DFT results

Compound  Case  Theory  Remark  Initial-state Zn 1s core-level shift (CLS) from the mean Zn binding energy in the defect-free film [eV]  Initial-state zinc 1s core-electron binding energy minus that of the same atom without the defect [eV]
amorphous indium zinc oxide with an atomic In:Zn ratio of 1:2  Zn atom (bonded to 4 O; 3.99 Å from the defect) at interstitial H (charge +1; as a hydroxyl; nearest metals In at 2.5 Å, In at 2.5 Å, In at 2.6 Å, In at 2.7 Å and In at 3.5 Å)  DFT-r2SCAN  not checked against measurements; a learned potential made the glass; includes a lasting rearrangement of the glass; without the cell's charged background, about 0.2 eV higher per unit of positive charge; with the core hole its sign may differ  0.14  0.03
amorphous gallium zinc oxide with an atomic Ga:Zn ratio of 1:2  Zn atom (bonded to 4 O; 3.72 Å from the defect) at an O vacancy holding one H (charge +1; as H on metal; the missing O was bonded to 2 Ga and 1 Zn; nearest metals Ga at 2.1 Å, Zn at 2.3 Å, Ga at 2.4 Å, Ga at 3.0 Å and Zn at 3.2 Å)  DFT-r2SCAN  not checked against measurements; a learned potential made the glass; includes a lasting rearrangement of the glass; without the cell's charged background, about 0.2 eV higher per unit of positive charge; with the core hole its sign may differ  -0.01  0.08
amorphous indium zinc oxide with an atomic In:Zn ratio of 1:5  Zn atom (bonded to 4 O; 3.69 Å from the defect) (the lower in shift of 2 such) at an O vacancy holding one H (charge -1; as H on metal; the missing O was bonded to 2 In and 2 Zn; nearest metals Zn at 1.8 Å, Zn at 2.0 Å, In at 2.3 Å, In at 2.7 Å and Zn at 3.4 Å)  DFT-r2SCAN  not checked against measurements; a learned potential made the glass; it may ionize in a larger cell; metals trap two of the electrons, and in HSE06 such forms are almost never as stable as charge +1; without the cell's charged background, about 0.2 eV higher per unit of positive charge; with the core hole its sign may differ  -0.06  -0.12
a-InGaZnO4 at a low density of 5.53 g/cm³  Zn atom (bonded to 4 O; 3.77 Å from the defect) at interstitial H (charge +1; as a hydroxyl; nearest metals Ga at 2.3 Å, Zn at 2.4 Å, Zn at 2.5 Å, Zn at 2.5 Å and Ga at 2.9 Å)  DFT-r2SCAN  not checked against measurements; a learned potential made the glass; without the cell's charged background, about 0.2 eV higher per unit of positive charge; with the core hole its sign may differ  0.23  -0.21